DFT results

| crystal | system | theory | remark | result |
|---|---|---|---|---|
| gaseous Mo(C7H7O2)(allyl)(CO)2 (C7H7O2 has SMILES COC([O-])=C1C=CC=C1) | from the crystal with space group C2/c, 4 formula units per primitive cell | rev-vdW-DF2 | - | total dipole moment 3.49 D; average Mo–C bond length 2.263 Å |
| gaseous Ru(C16H36Si4)(CO)3 (C16H36Si4 has SMILES C[Si](C)(C)C1=C([Si](C)(C)C)C([Si](C)(C)C)=C1[Si](C)(C)C) | from the crystal with space group P21/c, 4 formula units per primitive cell | rev-vdW-DF2 | - | total dipole moment 3.44 D; average Ru–C bond length 2.077 Å |
| gaseous GeHMeCl2 | name: dichloro(methyl)germane | ωB97M-V without VV10//ωB97X-D3(BJ) | - | total dipole moment 2.74 D |
| gaseous Si(NMe2)3(NiPr2) | - | PBE0-D3(BJ) | - | permanent dipole moment 0.29 D; energy of the highest-lying occupied molecular orbital -5.77 eV; calculated HOMO-LUMO separation 5.53 eV; zero point energy 1171.7 kJ/mol; S⦵(298 K) 654 J/(mol K); harmonic vibrational frequency of the most intense IR band 2975 cm-1 |
| scandium–gallium neutral-atom pair in isolation | lowest-energy state found, μ > 0 for Ga(δ+) polarity | scalar-relativistic r2SCAN | - | μ(R = 1.8 Å) -1.48 D; μ(R = 2 Å) -2.66 D; μ(R = 2.2 Å) -3.28 D; μ(R = 2.4 Å) -1.42 D |
| gaseous RuF | - | PBE0-D3(BJ) | spin-orbit coupling is treated only roughly | permanent dipole moment 4.41 D; energy of the highest-lying occupied molecular orbital -5.81 eV; calculated HOMO-LUMO separation 3.05 eV; zero point energy 3.3 kJ/mol; S⦵(298 K) 240 J/(mol K); harmonic vibrational frequency of the most intense IR band 549 cm-1 |
| gaseous [IrCl(CO)2]2 | - | PBE0-D3(BJ) | - | permanent dipole moment 0.00 D; energy of the highest-lying occupied molecular orbital -7.55 eV; calculated HOMO-LUMO separation 5.17 eV; zero point energy 103.7 kJ/mol; S⦵(298 K) 508 J/(mol K); harmonic vibrational frequency of the most intense IR band 2120 cm-1 |
| gaseous ZnCl2(PH3) | - | PBE0-D3(BJ) | - | permanent dipole moment 5.62 D; energy of the highest-lying occupied molecular orbital -8.18 eV; calculated HOMO-LUMO separation 6.91 eV; zero point energy 75.0 kJ/mol; S⦵(298 K) 382 J/(mol K); harmonic vibrational frequency of the most intense IR band 452 cm-1 |
| gaseous SiO(OH) | name: hydroxooxosilicon | ωB97M-V without VV10//ωB97X-D3(BJ) | - | total dipole moment 2.81 D |
| gaseous CrO2Cl2 | - | ωB97X-D3(BJ) | - | permanent dipole moment 0.34 D |
| gaseous TiF4(py) | name: tetrafluoro(pyridine)titanium | ωB97M-V without VV10//ωB97X-D3(BJ) | - | total dipole moment 7.12 D |
| gaseous [Zn(NEt2)2]2 | - | PBE0-D3(BJ) | - | permanent dipole moment 0.42 D; energy of the highest-lying occupied molecular orbital -5.26 eV; calculated HOMO-LUMO separation 5.02 eV; zero point energy 1458.9 kJ/mol; S⦵(298 K) 825 J/(mol K); harmonic vibrational frequency of the most intense IR band 2936 cm-1 |
| calcium–germanium neutral-atom pair in isolation | lowest-energy state found, μ > 0 for Ge(δ+) polarity | scalar-relativistic r2SCAN | - | μ(R = 1.1 Å) -6.21 D; μ(R = 1.2 Å) -6.37 D; μ(R = 1.3 Å) -6.54 D; μ(R = 1.4 Å) -6.72 D; μ(R = 1.5 Å) -6.90 D; μ(R = 1.6 Å) -7.09 D |
| germanium–indium neutral-atom pair in isolation | lowest-energy state found, μ > 0 for In(δ+) polarity | scalar-relativistic r2SCAN | - | μ(R = 0.3 Å) -1.19 D; μ(R = 0.35 Å) -1.30 D; μ(R = 0.4 Å) -2.05 D; μ(R = 0.5 Å) -2.09 D; μ(R = 0.6 Å) -2.92 D; μ(R = 0.7 Å) -4.69 D |
| gaseous RhCp2 | name: bis(cyclopentadienyl)rhodium | ωB97M-V without VV10//ωB97X-D3(BJ) | - | total dipole moment 0.00 D |
| gaseous Ga(iPrCp) | - | PBE0-D3(BJ) | - | permanent dipole moment 0.38 D; energy of the highest-lying occupied molecular orbital -6.61 eV; calculated HOMO-LUMO separation 6.32 eV; zero point energy 440.4 kJ/mol; S⦵(298 K) 407 J/(mol K); harmonic vibrational frequency of the most intense IR band 805 cm-1 |
| an isolated pair of neutral C and Rh atoms | lowest electronic state found, positive if the Rh end is positive | scalar-relativistic r2SCAN | - | μ(R = 1 Å) -1.21 D; μ(R = 1.1 Å) -0.74 D; μ(R = 1.2 Å) -0.25 D; μ(R = 1.3 Å) 0.24 D; μ(R = 1.4 Å) 0.71 D |
| gaseous BH2(PH3) | name: dihydrido(phosphine)boron | ωB97M-V without VV10//ωB97X-D3(BJ) | - | total dipole moment 3.32 D |
| gaseous InHBr | name: bromohydridoindium | ωB97M-V without VV10//ωB97X-D3(BJ) | - | total dipole moment 2.63 D |
| gaseous (CH3)2NNH2 | - | ωB97X-D3(BJ) | - | permanent dipole moment 1.70 D |
| titanium–tellurium neutral-atom pair in isolation | lowest-energy state found, μ > 0 for Te(δ+) polarity | scalar-relativistic r2SCAN | - | μ(R = 0.6 Å) -4.34 D; μ(R = 0.7 Å) -3.19 D; μ(R = 0.8 Å) -3.27 D; μ(R = 0.9 Å) -4.05 D; μ(R = 1 Å) -3.99 D; μ(R = 1.1 Å) -0.77 D |
| gaseous TaCl4 | name: tantalum tetrachloride | ωB97M-V without VV10//ωB97X-D3(BJ) | - | total dipole moment 0.00 D |
| an isolated pair of neutral I and Tl atoms | lowest electronic state found, positive if the Tl end is positive | scalar-relativistic r2SCAN | - | μ(R = 1.5 Å) -2.19 D; μ(R = 1.6 Å) -2.04 D; μ(R = 1.8 Å) -1.58 D; μ(R = 2 Å) -0.81 D; μ(R = 2.2 Å) 0.25 D; μ(R = 2.4 Å) 1.49 D |
| gaseous RuH(OSiH2OSiH2OH)(chd)(CO)2 | chd: 1,3-cyclohexadiene | ωB97X-D3(BJ) | - | permanent dipole moment 4.31 D |
| nitrogen–nickel neutral-atom pair in isolation | lowest-energy state found, μ > 0 for Ni(δ+) polarity | scalar-relativistic r2SCAN | - | μ(R = 0.9 Å) -0.63 D; μ(R = 1 Å) 0.00 D; μ(R = 1.1 Å) 0.75 D; μ(R = 1.2 Å) 1.48 D; μ(R = 1.3 Å) 2.14 D; μ(R = 1.4 Å) 2.69 D |
| barium–rhenium neutral-atom pair in isolation | lowest-energy state found, μ > 0 for Re(δ+) polarity | scalar-relativistic r2SCAN | - | μ(R = 0.4 Å) -1.78 D; μ(R = 0.45 Å) -3.01 D; μ(R = 0.5 Å) -3.51 D; μ(R = 0.6 Å) -4.31 D; μ(R = 0.7 Å) -4.70 D; μ(R = 0.8 Å) -4.31 D |
| argon–cesium neutral-atom pair in isolation | lowest-energy state found, μ > 0 for Cs(δ+) polarity | scalar-relativistic r2SCAN | - | μ(R = 0.6 Å) -2.49 D; μ(R = 0.7 Å) -0.27 D; μ(R = 0.8 Å) 1.08 D; μ(R = 0.9 Å) 0.02 D; μ(R = 1 Å) -0.10 D; μ(R = 1.1 Å) 0.88 D |
| an isolated pair of neutral Sc and Ag atoms | lowest electronic state found, positive if the Ag end is positive | scalar-relativistic r2SCAN | - | μ(R = 1.2 Å) -5.30 D; μ(R = 1.3 Å) -3.77 D; μ(R = 1.4 Å) -4.04 D; μ(R = 1.5 Å) -0.64 D; μ(R = 1.6 Å) -0.87 D; μ(R = 1.8 Å) -1.18 D |
| gaseous GaCl3(py) | py: pyridine | PBE0-D3(BJ) | - | permanent dipole moment 8.79 D; energy of the highest-lying occupied molecular orbital -8.34 eV; calculated HOMO-LUMO separation 5.78 eV; zero point energy 251.0 kJ/mol; S⦵(298 K) 455 J/(mol K); harmonic vibrational frequency of the most intense IR band 417 cm-1 |
| gaseous Ga(iPr)2 | name: diisopropylgallium | ωB97M-V without VV10//ωB97X-D3(BJ) | - | total dipole moment 0.60 D |
| gaseous ZrCpBr2 | name: dibromo(cyclopentadienyl)zirconium | ωB97M-V without VV10//ωB97X-D3(BJ) | - | total dipole moment 3.67 D |
| gaseous SnI | - | PBE0-D3(BJ) | spin-orbit coupling is treated only roughly | permanent dipole moment 2.17 D; energy of the highest-lying occupied molecular orbital -5.00 eV; calculated HOMO-LUMO separation 1.76 eV; zero point energy 1.2 kJ/mol; S⦵(298 K) 272 J/(mol K); harmonic vibrational frequency of the most intense IR band 196 cm-1 |